Simulation summary

| formula | functional | remark | Ea relative to separately adsorbed reactants [eV] |
|---|---|---|---|
| CHCHO* + O* → CCHO* + OH* on Mo(321) | rev-vdW-DF2 | this method missed its lab check | 1.11 |